At the DFT-HSE06 level, NiIn2 (Fm-3m) (+2% biaxial strain in the (001) plane, other dimensions held) shows an electronic DOS in a window of about ±0.2 eV centered on the Fermi energy of 0.362 states/eV per atom, a mean Fermi velocity ⟨v_F⟩ of 12.14 10⁵ m/s, an E(ε) − E(0) of 10.32 meV/atom and a mean in-plane stress (negative in compression) of 3.879 GPa. According to optB88-vdW, Zn₂Al (C2/m) (at the lattice parameters of Au₂Al) has an electronic DOS in a window of about ±0.2 eV centered on the Fermi energy of 0.344 states/eV per atom. At the DFT-HSE06 level, ordered In₀.₅Al₁.₅NP (P3m1) shows an electronic DOS in a window of about ±0.2 eV centered on the Fermi energy of 0.062 states/eV per atom, a VRH shear modulus G of 53.84 GPa, an E_Hill of 139.2 GPa, a single-crystal elastic constant C11 of 172.3 GPa, a single-crystal elastic constant C12 of 73.43 GPa and a single-crystal elastic constant C13 of 67.04 GPa. At the SCAN level, ordered Zr₀.₅Ti₀.₅Se₁.₅Te₀.₅ (P3m1) shows an electronic DOS in a window of about ±0.2 eV centered on the Fermi energy of 0.212 states/eV per atom. At the HISS level, Mg2Sc6C (Fm-3m) shows an electronic DOS in a window of about ±0.2 eV centered on the Fermi energy of 0.402 states/eV per atom, a VRH shear modulus G of 47.08 GPa, an E_Hill of 113.8 GPa, a single-crystal elastic constant C11 of 98.66 GPa, a single-crystal elastic constant C12 of 48.33 GPa and a single-crystal elastic constant C44 of 71.51 GPa. According to HSE12s, rutile ruthenium(IV) oxide (+1.5% [100] uniaxial strain, lateral dimensions fixed) has an electronic DOS in a window of about ±0.2 eV centered on the Fermi energy of 0.128 states/eV per atom, an E(ε) − E(0) of 2.720 meV/atom and a σ_uniaxial (tensile > 0) of 5.738 GPa. At the DFT-r2SCAN level, HfIrGa₅ (P4/mmm) shows an electronic DOS in a window of about ±0.2 eV centered on the Fermi energy of 0.342 states/eV per atom. At the WC level, Gd₃ScO (Pm3̄m) (at 4.5 gigapascals) (remark: not the ground state) shows an electronic DOS in a window of about ±0.2 eV centered on the Fermi energy of 0.905 states/eV per atom, an electron spin polarization in an energy window around E_F of -27.59 % and a max. atomic spin moment m_s of 6.974 μ_B. According to DFT-PBEsol, Li3Tl (Fm-3m) (+1% biaxial strain in the (111) plane, other dimensions held) has an electronic DOS in a window of about ±0.2 eV centered on the Fermi energy of 0.388 states/eV per atom, a mean Fermi velocity ⟨v_F⟩ of 8.503 10⁵ m/s, an E(ε) − E(0) of 0.748 meV/atom and a mean in-plane stress (negative in compression) of 0.641 GPa. According to optB88-vdW, FeB (iron monoboride) (P6̄m2) has an electronic DOS in a window of about ±0.2 eV centered on the Fermi energy of 0.464 states/eV per atom and a mean Fermi velocity ⟨v_F⟩ of 3.488 10⁵ m/s. At the HISS level, W3VC4 (P-6m2) shows an electronic DOS in a window of about ±0.2 eV centered on the Fermi energy of 0.245 states/eV per atom. At the DFT-PBEsol level, Ir₄NiSi₂ (R3̄m) (+4.5% equibiaxial strain in (0001)) shows an electronic DOS in a window of about ±0.2 eV centered on the Fermi energy of 0.666 states/eV per atom, an E(ε) − E(0) of 78.25 meV/atom and a mean in-plane stress (negative in compression) of 19.27 GPa. According to r²SCAN-L, MgZr₂C (P6₃/mmc) has an electronic DOS in a window of about ±0.2 eV centered on the Fermi energy of 0.774 states/eV per atom. According to DFT-HSE06, Ta₂PdSb₃ (P4̄m2) (at the lattice parameters of Zr₂PdSb₃) has an electronic DOS in a window of about ±0.2 eV centered on the Fermi energy of 0.598 states/eV per atom. At the DFT-PBEsol level, YCuP2 (I-4m2) shows an electronic DOS in a window of about ±0.2 eV centered on the Fermi energy of 0.276 states/eV per atom and a mean Fermi velocity ⟨v_F⟩ of 4.559 10⁵ m/s. According to rSCAN, Rh₃Pd (I4/mmm) has an electronic DOS in a window of about ±0.2 eV centered on the Fermi energy of 1.515 states/eV per atom and a mean Fermi velocity ⟨v_F⟩ of 3.469 10⁵ m/s.